DFT results

r2SCAN run on ScAl [Pm-3m, No. 221], Ti impurity, chemical potentials bounded by the elemental phases or spontaneous vacancy formation, competing compounds not considered (remark: this method missed its lab check; this route is in doubt) finished: Sc-rich equilibrium activation enthalpy of diffusion via V_Sc, with its most stable site as the zero of energy = 4.18 eV, equilibrium activation energy for diffusion by the Al vacancy mechanism, relative to its most stable site (Sc-rich limit) = 3.47 eV, equilibrium activation energy for diffusion by the Sc vacancy mechanism, relative to its most stable site (Al-rich limit) = 1.88 eV, Al-rich equilibrium activation enthalpy of diffusion via V_Al, with its most stable site as the zero of energy = 5.10 eV